DFT results

1. HfTiO4 (C2/m): PBE shortest distance between two atoms 1.751 Å
2. rhombohedral InAlSe3 (R32): PBEsol density 5.510 g/cm³, mean distance to the nearest neighbour 2.588 Å, lattice constant a 6.661 Å, lattice constant c 17.82 Å, mean distance from Se to its 4 nearest neighbours 2.658 Å
3. trigonal GaAlAsSb (P3m1), Sn(Al) defect, on 1 of 9 sublattice sites: PW91 (remark: doubtful: it includes the strain energy of another functional's geometry) substitution energy 0.97 eV
4. tetragonal Cs2LiInCl4 (P4mm), Se(Cl) defect (next to 1 Li), on 1 of 16 sublattice sites: PET-OMat-S (machine-learned potential) substitution energy 3.27 eV
5. orthorhombic Zr4CN (Cmmm), (010) surface plane, slab thickness = 15.3 Å: PBE work function 3.09 eV
6. rhombohedral BiSbSTe2 (R3m): PET-OMAD-S+D3(BJ) (machine-learned potential) lowest optical phonon at the zone centre (negative if imaginary) 47.71 cm⁻¹
7. orthorhombic Ge2N2O (Imm2), (110) surface plane, slab thickness = 11.8 Å: PBE+D3(BJ) ionization energy 6.82 eV
8. trigonal SnSi3 (P3m1), Ga(Sn) defect, on 1 of 9 sublattice sites: r2SCAN substitution energy -0.41 eV